At the DFT-PBE level, Pb6 S3 Se1 Te2 (No. 12) (-0.8% uniaxial strain along [100]) shows a longest distance from Te to its first shell of neighbours of 3.246 Å and a mean transverse strain of 0.266 %.